{"compound": "interstitial O in non-crystalline Ga-Zn oxide of metal ratio Ga:Zn = 1:2", "system": "site mean, E_F set to the CBM, μ = ½E(O₂)", "method": "HSE06 (relaxed in HSE06)", "remark": "a learned potential made the glass; not checked against measurements, and a related check on crystals missed", "energy required to form the defect in charge state 0 [eV]": 0.79, "energy required to form the defect in charge state -1 [eV]": -0.20, "energy required to form the defect in charge state -2 [eV]": -1.91}
{"compound": "2H-WSe₂ (P63/mmc) substitutionally doped with ruthenium to 6.7×10²⁰ cm⁻³ (4.17% of the tungsten sites)", "system": "bulk layered crystal, periodic neutral dopants, undoped r2SCAN+rVV10 lattice, site symmetry mm2, no SOC", "method": "HSE06 on r²SCAN+rVV10 geometries", "remark": "not checked against measurements; another form is close in energy, and other methods may prefer it", "conduction-band velocity normalised to the undoped value, after correction for supercell folding, at the energy to which one electron per dopant would fill the band": 1.02, "unfolded conduction-band spectral weight at the Fermi level expected for one electron per dopant [%]": 60, "Ru contribution to the conduction band at the energy reached by filling it with one electron per dopant [%]": 3.1, "contribution of the replaced host atom to the conduction band before doping, at the Fermi level for one electron per dopant [%]": 3.2}
{"compound": "B3 AlSb", "system": "Er atom occupying an Al lattice site", "method": "DD-RSH-CAM", "d_min(Er–Sb), q = 0 [Å]": 2.90, "off-centre displacement of the Er atom at charge 0 [Å]": 0.23}
{"compound": "attack of aqueous HF₂⁻, accompanied by NH₄⁺, that breaks the Ge–Ge bond of the Ge cluster model GeH(GeH₃)(OH)-GeH₃", "system": "3 extra explicit H2O, [preassociated etchant] = 1 M, direct route, no adduct", "method": "r²SCAN-D4/SMD//B3LYP-D4", "remark": "this method missed its lab check; a lower path may exist; ωB97M-V's barriers for Ge and SiGe are far above those from measured etch rates", "Δ‡G at 25 °C (greatest increase from the reactants or any preceding local minimum) [kJ mol⁻¹]": 132.9, "base-10 logarithm of the per-bond Eyring rate in s⁻¹ at 25 °C and a pre-associated etchant concentration of 1 mol L⁻¹": -10.5}
{"compound": "bulk ScF₃ crystal", "space_group": "Pm-3m", "system": "etch reaction ScF3(s) + CH3CN(g) → ScF3(CH3CN)(g)", "method": "r²SCAN+rVV10", "overall ΔE per removed atom [eV]": 2.46}
{"compound": "amorphous In-Zn oxide (In:Zn = 1:1)", "system": "O atom (bonded to 4 In; 3.97 Å from the defect) at an O vacancy with one H 2.3 Å away (charge -1; as H on metal; the missing O was bonded to 1 In and 3 Zn; the metals nearest to the vacant site are In at 1.9 Å, Zn at 2.0 Å, Zn at 2.2 Å, Zn at 2.2 Å and In at 3.0 Å)", "method": "LAK on r²SCAN geometries", "remark": "such values missed their lab check; a learned potential made the glass; it may ionize in a larger cell; metals trap two of the electrons, and in HSE06 such forms are almost never as stable as charge +1", "¹⁷O QCC (C_Q) [MHz]": 2.23}
{"compound": "amorphous In-Ga-O with In:Ga = 1:5", "system": "O atom (bonded to 3 Ga; 4.00 Å from the defect) at an O vacancy holding one H (charge +1; as H on metal; the missing O was bonded to 4 Ga; nearest metals Ga at 1.9 Å, Ga at 2.2 Å, Ga at 2.3 Å, Ga at 2.5 Å and Ga at 3.3 Å)", "method": "r2SCAN", "remark": "not checked against measurements; a learned potential made the glass; without the cell's charged background, about 0.2 eV higher per unit of positive charge; with the core hole its sign may differ", "O 1s BE shift (initial state only) vs. mean O BE of the defect-free film [eV]": -0.68, "initial-state chemical shift of the O 1s XPS binding energy from the same atom's defect-free value [eV]": 0.29}
{"compound": "the reaction Ir(hfac)(CO)2(g) + 3/4 AlH3(N(CH3)3)(g) → Ir(s) + 3/4 AlH2(hfac)(g) + 1/2 CF3CHO(g) + 3/4 N(CH3)3(g) + 1/8 C2H4(g) + 2 CO(g)", "system": "hfac: hexafluoroacetylacetonate", "method": "RPBE//rev-vdW-DF2", "remark": "this method missed its lab check, putting depositions too far uphill", "ΔE_elec of reaction [eV]": 0.54, "reaction Gibbs energy at 200 °C with all gaseous species at partial pressures of 1 bar [eV]": -1.36, "reaction Gibbs energy at 300 °C with all gaseous species at partial pressures of 1 bar [eV]": -1.73, "reaction Gibbs energy at 400 °C with all gaseous species at partial pressures of 1 bar [eV]": -2.09}
{"compound": "F-decorated V_O near the interface between amorphous Al₂O₃ and the (-201) face of β-Ga₂O₃", "system": "z = 5.0 Å into amorphous Al₂O₃, with z = 0 at interface 1", "method": "HISS", "remark": "one site in one model; a lower structure may be missing; not checked against measurements", "passivation reaction energy (negative if exothermic) exchanging atoms with F2 molecules (Fermi level at mid-gap of β-Ga2O3) [eV]": -3.55, "passivation reaction energy (negative if exothermic) from HF, releasing 1/2 H2 (Fermi level at mid-gap of β-Ga2O3) [eV]": -0.50}
{"compound": "HfO₂", "space_group": "No. 29", "system": "Lu atom occupying a Hf lattice site, charge 0, spin 1/2, about C1 symmetry, nucleus: Hf with 7 O at 2.03 to 2.24 Å, 2.24 Å from the atom with the most spin", "method": "HSE06", "remark": "a lower, rearranged state exists; the defect's images may have set the spin's place; the electron may be partly the host's own; the isotropic part lacks core polarization", "¹⁷⁷Hf HFC principal value A_ii (lowest in magnitude) [MHz]": -7.16, "¹⁷⁷Hf HFC principal value A_ii (second largest in magnitude) [MHz]": -8.12, "principal component of A(¹⁷⁷Hf) with the largest absolute value [MHz]": -8.53}
{"compound": "amorphous In-Ga-O with In:Ga = 1:2", "system": "O atom (bonded to 3 Ga at 1.82 to 2.15 Å), pristine, quenched model 6", "method": "r²SCAN with semicore states", "remark": "such values missed their lab check; a learned potential made the glass", "¹⁷O QCC (C_Q) [MHz]": 5.71}
{"compound": "non-crystalline In₂O₃", "system": "O atom (bonded to 4 In at 2.14 to 2.29 Å), pristine, quenched model 7", "method": "LAK on r²SCAN geometries", "remark": "such values missed their lab check; a learned potential made the glass", "¹⁷O QCC (C_Q) [MHz]": 2.61}
{"compound": "Pca2₁ ZrO₂ with 3.12% La on cation sites and 1.56% H on anion sites", "system": "0 GPa, Zr₃₁LaO₆₃H quasirandom supercell, single configuration, single domain, 1-axis on the long axis, 3-axis on the polarization vector as defined from cubic fluorite", "method": "LDA", "remark": "not checked against measurements", "C44 [GPa]": 86, "C55 [GPa]": 89, "C66 [GPa]": 124}
{"compound": "free-standing (101)-oriented anatase TiO₂ film (I41/amd, 6 cation layers thick)", "system": "2×1 supercell, non-passivated, 1 Ca_Ti and 1 V_O in each 39 Å² cell, dopants placed in the interior (middle) layers", "method": "r²SCAN+rVV10", "remark": "not checked against measurements; the k-mesh can miss a band edge", "ionisation energy I measured to the upper of the slab's two vacuum levels [eV]": 7.72, "surface ionization potential on the side where the vacuum level lies lower [eV]": 7.64, "electron affinity E_ea of the termination with the higher vacuum energy [eV]": 4.96, "electron affinity (EA) on the lower-vacuum-level side [eV]": 4.89, "theoretical band gap (counting any surface states) [eV]": 2.76}
{"compound": "MgSe₈Zn₇", "space_group": "No. 216", "system": "Pt atom occupying a Mg lattice site, atomically ordered alloy", "method": "r2SCAN", "Bader charge of the Pt atom in charge state 0 [e]": 0.08, "Bader charge of the Pt atom in charge state -1 [e]": -0.10, "Bader charge of the Pt atom in charge state -2 [e]": -0.36}
{"compound": "metal-ferroelectric-metal stack of (001)-oriented P4mm PbTiO₃ and Rh(001) electrodes at zero bias", "system": "16 cation planes thick, ending in TiO2 below and PbO above, fcc Rh strained to fit the film, abrupt single-domain model, polarized away from the top interface, planes counted from the interface that the polarization points away from", "method": "r²SCAN+rVV10", "remark": "not checked against measurements", "g(E_F) for cation layer 13 [per eV per cation]": 0.0035, "g(E_F) for cation layer 14 [per eV per cation]": 0.35, "g(E_F) for cation layer 15 [per eV per cation]": 0.028, "g(E_F) for cation layer 16 [per eV per cation]": 0.14}
{"compound": "Al(C₂H₅)₂(a) → Al(C₂H₅)(a) + C₂H₅(a), RuAl(110), Al/Ru termination", "method": "harmonic transition-state theory on optB88-vdW//rev-vdW-DF2", "remark": "the same calculation in rev-vdW-DF2 missed its lab check on barriers", "log10 of the rate constant of the forward reaction in s⁻¹ at 200 °C": 12.3, "log10 of the rate constant of the forward reaction in s⁻¹ at 300 °C": 12.3, "log10 of the rate constant of the forward reaction in s⁻¹ at 400 °C": 12.3, "log10 k_b (s⁻¹ per site, unit coverages) at 300 °C": 10.4}
{"compound": "amorphous In-Zn-O with In:Zn = 5:1", "system": "102 O atoms, pristine, quenched model 4", "method": "LAK on r²SCAN geometries", "remark": "such values missed their lab check; a learned potential made the glass", "avg. ¹⁷O QCC magnitude (C_Q, all sites) [MHz]": 2.80, "average absolute ¹⁷O NQCC (C_Q) across the 26 sites bonded to 3 metal cations [MHz]": 4.13, "average absolute ¹⁷O NQCC (C_Q) across the 74 sites bonded to 4 metal cations [MHz]": 2.34}
{"compound": "gas-phase reaction WOF4(AsH3) → WOF4 + AsH3", "method": "a collision-limit estimate on ωB97M-V//PBE0-D3(BJ)", "remark": "not checked against measurements; at the collision or kT/h limit", "log₁₀ of the upper-bound high-pressure-limit rate coefficient in s⁻¹ at 200 °C": 13.0}
{"compound": "monoclinic Ga₂O₃", "system": "Cr atom occupying a Ga lattice site, Ga octahedral site, q=+1, 2 unpaired spins, no phonon scattering by free carriers, 1E20 cm-3, average over directions", "method": "r²SCAN + T-matrix and Boltzmann transport", "remark": "this method missed its lab check on dopants that give free carriers; the defect's scattering is probably a little low; leaves out scattering by the defect's spin or reorientation; the change in the bonds probably reaches beyond the atoms calculated", "phonon heat conductivity at a temperature of 200 K [W m⁻¹ K⁻¹]": 26.8, "phonon heat conductivity at a temperature of 400 K [W m⁻¹ K⁻¹]": 12.4, "phonon heat conductivity at a temperature of 600 K [W m⁻¹ K⁻¹]": 8.17}
{"compound": "W", "space_group": "Im-3m", "system": "Nb migration by the vacancy mechanism, path: the lowest for long-range travel, on W's site, paired with a vacancy of W", "method": "PBEsol", "activation energy for migration [eV]": 1.70}
{"compound": "amorphous In-Zn oxide (In:Zn = 1:5)", "system": "O atom (bonded to 2 In and 2 Zn; 3.03 Å from the defect) at interstitial H (charge -1; as a hydroxyl; nearest metals Zn at 2.3 Å, Zn at 2.3 Å, Zn at 2.5 Å, Zn at 2.5 Å and In at 2.6 Å)", "method": "HSE06 on r²SCAN geometries", "remark": "such values missed their lab check; a learned potential made the glass; it may ionize in a larger cell; metals trap two of the electrons, and in HSE06 such forms are almost never as stable as charge +1; the sign means little, as η is near 1", "¹⁷O QCC (C_Q) [MHz]": -1.51}
{"compound": "a-InGaZnO (In:Ga:Zn = 2:3:1)", "system": "In atom (bonded to 5 O; to 6 O without the defect; 2.81 Å from the defect) at interstitial H (charge -1; as H on metal; nearest metals In at 1.9 Å, In at 1.9 Å, In at 2.8 Å, Ga at 3.0 Å and Ga at 3.1 Å)", "method": "LAK on r²SCAN geometries", "remark": "such values missed their lab check, which had only other elements; a learned potential made the glass; usually not the lowest form at this charge; includes a lasting rearrangement of the glass", "quadrupole coupling constant C_Q of ¹¹⁵In [MHz]": 220}
{"compound": "gas-phase reaction SiH₂Cl₂ + H₂ → SiH₃Cl + HCl", "method": "ωB97M-V//ωB97X-D3(BJ)", "molar reaction enthalpy Δ_rH at T = 298 K [kJ mol⁻¹]": 82.2, "Δ_rG(100 °C, 1 bar) [kJ mol⁻¹]": 74.8, "Δ_rG(200 °C, 1 bar) [kJ mol⁻¹]": 73.1, "Δ_rG(300 °C, 1 bar) [kJ mol⁻¹]": 71.7, "Δ_rG(400 °C, 1 bar) [kJ mol⁻¹]": 70.4}
{"compound": "the reaction HI* + O* → OH* + I* on Co/Si-terminated CoSi2(110)", "method": "harmonic transition-state theory on optB88-vdW//rev-vdW-DF2", "remark": "the same calculation in rev-vdW-DF2 missed its lab check on barriers; a lower minimum lies just before the saddle", "log10 of the forward rate coefficient in s⁻¹ per surface site at 200 °C, for unit coverages of the reactants": 12.7, "log10 of the forward rate coefficient in s⁻¹ per surface site at 300 °C, for unit coverages of the reactants": 12.6, "log10 of the forward rate coefficient in s⁻¹ per surface site at 400 °C, for unit coverages of the reactants": 12.4}
{"compound": "gas-phase dissociative electron attachment e⁻ + VEt3(OH) → VEt3⁻ (rearranged) + OH", "method": "r²SCAN-D4//ωB97X-D3(BJ)", "remark": "not checked against measurements", "reaction threshold energy from thermochemistry at 0 K [eV]": 3.76}
{"compound": "amorphous In-Ga-Zn oxide (In:Ga:Zn = 10:1:1)", "system": "Zn atom (bonded to 4 O; 2.81 Å from the defect) at interstitial H (charge +1; as a hydroxyl; nearest metals In at 2.8 Å, Zn at 2.8 Å, In at 2.9 Å, Ga at 3.4 Å and In at 3.7 Å)", "method": "HSE06 on r²SCAN geometries", "remark": "such values missed their lab check; a learned potential made the glass; includes a lasting rearrangement of the glass", "⁶⁷Zn quadrupolar coupling constant C_Q [MHz]": 32.5}
{"compound": "aqueous-phase Si–C scission by H₃PO₄ in the Si(OH)F₂-CH₂SiH₃ cluster model of SiC or SiCO", "system": "3 extra explicit H2O, [etchant] = 1 M, associative pathway", "method": "ωB97M-V/SMD//B3LYP-D4", "remark": "this method missed its lab check", "reactant complex (RC) electronic energy relative to infinitely separated reactants [kJ mol⁻¹]": -45.1, "E_el(TS1, Si-O formation) − E_el(separated reactants) [kJ mol⁻¹]": -22.0, "E_el(adduct intermediate) − E_el(separated reactants) [kJ mol⁻¹]": -36.5, "electronic energy change from the separated reactants to the second transition state, in which the Si–C bond is cleaved and 2 H transfers take place [kJ mol⁻¹]": 96.2, "ΔE_elec of the product complex vs. separated reactants [kJ mol⁻¹]": -103.7}
{"compound": "α-cristobalite SiO₂(101) slab with single (Q3) silanols at a coverage of 4.9 nm⁻²", "system": "Si atom (in C2H7O3Si; bonded to O and 2 C, and to O of the surface) of the adsorbed product of the step O-SiHMe2* + O3 → O-SiMe2(OOOH)* (earlier: SiH2Me2 binds at O-H and loses H as H2), adsorbate coverage of 0.61 per nm²", "method": "HSE06 ΔSCF on r²SCAN+rVV10 geometries", "remark": "not checked against measurements; the product may have lower forms", "core-level Si 2p3/2 binding-energy shift (relative to Si bonded to 2 H and 2 C in gaseous SiH2Me2) [eV]": 0.92}
{"compound": "AlGa₃P₄", "space_group": "No. 215", "system": "Pb atom occupying a Ga lattice site, atomically ordered alloy", "method": "DD-RSH-CAM", "remark": "this method missed its lab check on levels", "free-to-bound emission linewidth at 300 K (hole capture in charge state 0) [eV]": 0.26}
{"compound": "hexagonal GaN", "system": "Mg–Ca complex (Mg_Ga–Ca_Ga), charge -1, spin 1/2, about Cs symmetry, nucleus: Ga with 4 N at 1.94 to 1.95 Å, 3.35 Å from the atom with the most spin", "method": "HSE06", "remark": "the isotropic part lacks core polarization", "Fermi contact term for ⁶⁹Ga [MHz]": -8.88, "⁶⁹Ga anisotropic hyperfine parameter b (A∥ = a + 2b) [MHz]": 0.52}
{"compound": "(110) MgF₂", "system": "ligand transfer F* + AlCl3 → Cl* + AlFCl2, which hands Cl to a top Mg atom (originally bonded to 5 F), A = 1.58 nm² per surface cell", "method": "RPBE//r²SCAN+rVV10", "remark": "r2SCAN+rVV10 missed its lab check on barriers; no saddle was found; the ligand ends on another atom", "E_a from the adsorbed state [eV]": 1.18}